Calculated properties

According to RPBE at r2SCAN's lattice, a substitutional nitrogen dopant paired with an interstitial oxygen atom in diamond cubic Si (charge 0, C1 symmetry, local vibrational mode: the highest of 4, an asymmetric Si-O-Si stretch) has a harmonic wavenumber (64-site cell, one k-point) of 1037 cm-1.

According to DFT-PBEsol, the band of the bend of OH bonded to Si (the highest in wavenumber of 4 such; one mode per cell) at the reacting site before the step O-H* + SiMe3(NMe2) → O-SiMe2(NMe2)* + CH4 on OH-terminated amorphous SiO2 (4.1 OH nm⁻²) (1.5 nm² surface cell) (remark: such values missed their lab check in r2SCAN+rVV10; one small patch, and a learned potential made the glass) has a harmonic wavenumber of 1176 cm-1.